Calculated properties

[r2SCAN meta-GGA] TaNb4Sn (space group C2/m): Nb–Nb nearest-neighbor distance = 2.78 Å, shortest Ta–Nb bond length = 2.83 Å, shortest Nb–Sn bond length = 2.93 Å
[r2SCAN meta-GGA] LuTa7O19 (space group P-6c2): shortest Ta–O bond length = 1.91 Å, shortest Lu–O bond length = 2.36 Å
[r2SCAN meta-GGA] Y3Co4Ge4 (space group Immm): shortest Co–Ge bond length = 2.32 Å, shortest Y–Ge bond length = 3.02 Å, shortest Y–Co bond length = 3.05 Å
[r2SCAN meta-GGA] ScZrAu6 (space group Pmm2): Au–Au nearest-neighbor distance = 2.87 Å, shortest Sc–Au bond length = 2.88 Å, shortest Zr–Au bond length = 2.88 Å
[r2SCAN meta-GGA] Ca3Rh4Al12 (space group P6_3/mmc): shortest Rh–Al bond length = 2.38 Å, shortest Ca–Al bond length = 2.96 Å
[r2SCAN+rVV10] Cs2Hg2ThI6 (space group C2/m): shortest Th–I bond length = 3.08 Å, shortest Hg–I bond length = 3.60 Å, shortest Cs–I bond length = 3.87 Å
[r2SCAN meta-GGA] Y3ScRh (space group C2/m): shortest Sc–Rh bond length = 2.48 Å, shortest Y–Rh bond length = 2.66 Å
[r2SCAN+rVV10] Sr4YTe5 (space group I4/m): shortest Y–Te bond length = 3.13 Å, shortest Sr–Te bond length = 3.26 Å